Task: estimate the r2SCAN+rVV10 result for vacancy-compensated Tm-doped ZrO2 in the antipolar Pbca structure, 18.8% Tm on cation sites, 4.69% V_O on O sites (zero stress, one Zr26Tm6O61 special quasirandom structure (SQS)) (remark: a more distorted form of the stress-free antipolar phase is lower).
Answer: effective coordination number of thulium 6.5, mean bond length of thulium atoms 2.257 Å, effective coordination number of zirconium 6.6, mean bond length of zirconium atoms 2.143 Å, effective coordination number of oxygen 3.4 and mean bond length of oxygen atoms 2.159 Å